DFT results

Compound & Symmetry & Case & Functional & Density of states within about 0.4 eV of the Fermi level [states/eV per atom] \\
\hline
Hf3Zr3FeSe2 & P-62m & 1 + 1 superlattice & SCAN+rVV10 & 0.699 \\
In$_2$Au$_4$BiSb & No. 38 & superlattice with 1/1 periodicity & r²SCAN+D4 & 0.369 \\
Ti3Ni & Pm-3n & - & r²SCAN & 1.226 \\
Ta$_2$Si$_3$ & No. 12 & - & GGA-PBEsol & 0.314 \\